Computed values

crystal & method & interfacial energy [J/m²] \\
\hline
InGaP₂ (001)/LaCu₂ interface & r²SCAN & -1.70 \\
Nb4N5 on 3C-SiC(001) & r²SCAN & 0.85 \\
NiGa on AlGaAs2(001) & r²SCAN & 1.01 \\
CdSe (0001)/Nb₃In interface & r²SCAN & 0.14 \\
Si (001)/Y₅Si₃ interface, with In segregation & r²SCAN & 0.24 \\
AlN (000-1)/LaPt₅ interface & r²SCAN & 1.33 \\
Mo on N-terminated diamond(111) & r²SCAN & 2.02 \\
4H-SiC (0001)/NiSb interface & r²SCAN & 1.55 \\
YIn on AlGaN2(0001) & r²SCAN & 0.11 \\
GaAs (001)/Hf₂Au interface & r²SCAN & 0.49 \\
O-terminated diamond (001)/HfAl₃ interface & r²SCAN & -3.55 \\
GaP (001)/Ta interface & r²SCAN & -0.67 \\